First-principles data

HSE06 (relaxed in HSE06) gives H interstitial in amorphous In-Ga-Zn-O (In:Ga:Zn = 4:1:1) (174-atom cell, configuration 1, Fermi energy at the conduction band edge, ½H2 reference) (remark: a learned potential made the glass; not checked against measurements) a minimum E_form over sites (q = -1, non-hydride structures omitted at q = -1) of 0.93 eV.
r2SCAN predicts that an In atom (bonded to 6 O; 3.62 Å from the defect) at an O vacancy with one H 3.6 Å away (charge -1; as H on metal; the missing O was bonded to 3 In and 1 Ga; the metals nearest to the vacant site are Ga at 1.3 Å, In at 1.7 Å, In at 2.6 Å, In at 2.6 Å and In at 3.7 Å) in amorphous In-Ga-O with In:Ga = 3:1 (remark: such values missed their lab check, which had only other elements; a learned potential made the glass; metals trap two of the electrons, and in HSE06 such forms are almost never as stable as charge +1) has a ¹¹⁵In quadrupolar coupling constant C_Q of -121 MHz and an EFG asymmetry parameter η of 0.21.
r2SCAN+rVV10 predicts that the reaction Ta-N + H2 → Ta-H + H-N of one molecule with one Ta-N bond in amorphous Ta3N5 (at one 2.01 Å bond picked as typical, with the attacked Ta bonded to 6 N, and the leaving N to 4 Ta at angles of 87°, 94° and 152° to the bond, with the molecule beside it, before it reacts) (remark: a learned potential made the glass) has a Bader charge on the attacked Ta atom of 2.51 e, an AIM charge on the departing nitrogen atom of -1.52 e, an AIM charge on the attacking hydrogen atom from the reactant molecule of -0.04 e and a transferred-H Bader charge of 0.00 e.
HSE06 gives a Si atom (bonded to 3 O at 1.54 to 1.58 Å; 2.2 Å from the defect's centre; 4.6 Å into the amorphous SiO2 from the interface) at an O vacancy (charge +2; 4.9 Å into the amorphous SiO2 from the interface) in a stack of m-phase HfO2(001) on an amorphous SiO2 layer (remark: one small model of the interface) an IAO partial charge on Si in the ground state of 1.89 e.
RPBE gives Ir dopant at the coincident-lattice interphase boundary between Cu(111) and body-centred cubic Ta(110) (areal solute density 1/0.78 nm⁻², commensurate 14:10 surface cells, θ = 10.2°, ε(Ta) = 3.1%, -2.7%) (remark: the same calculation in r2SCAN missed its lab check; an idealized interface, with no sites tried inside the Ta; the conductor would break within itself first) a change in Griffith work of interfacial separation per solute atom (Rice-Wang, negative if embrittling), solute on the copper fracture surface of 1.32 eV.
RPBE + harmonic transition-state theory on rescaled r2SCAN geometries and vibrations predicts that diffusion of interstitial argon in TiAlN2 (I41/amd) (Ar replacing N at rest, the N atom expelled, D along [001] (slowest direction)) (remark: not checked against measurements; the small cell strains the interstitial, raising its energy; the small cell strains the saddle, raising its energy; most of the impurity would be trapped at vacancies, so a measured diffusivity would be lower) has a log₁₀ D (D in m²/s) at 100 °C of -37.9, a log₁₀ D (D in m²/s) at 400 °C of -23.9, a log₁₀ D (D in m²/s) at 800 °C of -17.4, a diffusion activation energy Q (from the slope of the Arrhenius plot at 400 °C) of 2.32 eV and a log10 of the diffusion pre-exponential factor D0 (m²/s) at 400 °C of -6.5.
binary-encounter-Bethe (BEB) theory on G0W0 levels//ωB97X-D3(BJ) gives gaseous ScH(OMe)2 (name: hydridodimethoxoscandium) (remark: not checked against measurements) a total electron-impact ionization cross section at 10 eV of 0.112 Å², a total electron-impact ionization cross section at 12 eV of 0.933 Å², a total electron-impact ionization cross section at 15 eV of 2.44 Å², a total electron-impact ionization cross section at 20 eV of 5.50 Å², a total electron-impact ionization cross section at 30 eV of 9.71 Å² and a total electron-impact ionization cross section at 50 eV of 13.3 Å².
r2SCAN+rVV10 gives the reaction Mn* + NbF5(g) → [1 Nb in Mn's place, with 3 F adsorbed]* + MnF2(g) at a top Mn atom (originally bonded to 5 O) on bare (100) facet of MnO (in-plane supercell area: 1.35 nm2) (remark: not checked against measurements) a reaction energy ΔE of the surface conversion of -0.26 eV.
HSE06 on r2SCAN geometries predicts that an In atom (bonded to 6 O; 2.59 Å from the defect) at interstitial H (charge +1; as a hydroxyl; nearest metals In at 2.4 Å, Zn at 2.5 Å, Zn at 2.6 Å, In at 2.6 Å and In at 2.6 Å) in amorphous In-Ga-Zn oxide (In:Ga:Zn = 3:1:1) (remark: such values missed their lab check, which had only other elements; a learned potential made the glass) has a ¹¹⁵In quadrupolar coupling constant C_Q of 144 MHz.
RPBE at r2SCAN's lattice predicts that a hydrogen interstitial defect paired with silver incorporated on the zinc sublattice (H_{i}–Ag_{Zn}) in zinc-blende ZnS (F-43m) (C3v-symmetric defect, net charge 0) has a H–S bond length at the defect (64-site supercell, single k-point) of 1.376 Å.
r2SCAN-D4//ωB97X-D3(BJ) gives gaseous MgH(NiPr2) (name: (diisopropylamido)hydridomagnesium) (remark: not checked against measurements; the ion is at best metastable) an adiabatic electron affinity of 0.20 eV and a VDE of the anion of 0.98 eV.
r2SCAN predicts that an O atom (bonded to 3 In and 1 Zn; 3.45 Å from the defect) at interstitial H (charge +1; as a hydroxyl; nearest metals Zn at 2.4 Å, Zn at 2.5 Å, Zn at 2.5 Å, In at 2.8 Å and Zn at 2.9 Å) in amorphous In-Zn-O with In:Zn = 2:1 (remark: not checked against measurements; a learned potential made the glass; without the cell's charged background, about 0.2 eV higher per unit of positive charge; with the core hole its sign may differ) has a ΔEB(O 1s, initial state) with respect to the pristine-film O average of 0.35 eV and an initial-state ΔBE(O 1s) vs. the same atom without the defect of -0.02 eV.